First-principles data

Within HSE06, Cs2BaP2O7 in P21/c is found to have a theoretical minimum vertical gap between the valence and conduction bands of 6.47 eV and a theoretical band-gap energy (incl. SOC) of 6.47 eV. Experiment gives SrAl12O19 (P63/mmc) a band gap of 7.6 eV (magnetoplumbite, approximate). SrAl12O19 in P6_3/mmc was studied in HSE06, where its theoretical minimum vertical gap between the valence and conduction bands equals 6.55 eV and its theoretical band-gap energy (incl. SOC) equals 6.55 eV. Within r2SCAN+rVV10, RbLiNp2Se4 in Cmcm is found to have a theoretical minimum vertical gap between the valence and conduction bands of 0.16 eV and a theoretical band-gap energy (incl. SOC) of 0.00 eV. Within r2SCAN, CaAg2O4 in Pbcm is found to have a theoretical minimum vertical gap between the valence and conduction bands of 1.13 eV. Rb2CuCr4O14·2H2O in P-1 was studied in HSE06, where its theoretical minimum vertical gap between the valence and conduction bands equals 3.88 eV. Within HSE06, Y2AlCrO6 in P2_1/c is found to have a theoretical minimum vertical gap between the valence and conduction bands of 5.17 eV. Within HSE06, Tl6SnCl8 in R-3 is found to have a theoretical minimum vertical gap between the valence and conduction bands of 3.61 eV, a theoretical band-gap energy (incl. SOC) of 3.31 eV and a theoretical minimum direct band gap with spin-orbit coupling of 3.40 eV. Within r2SCAN+rVV10, C7H3N4I in P21 is found to have a theoretical minimum vertical gap between the valence and conduction bands of 2.92 eV and a theoretical band-gap energy (incl. SOC) of 2.74 eV.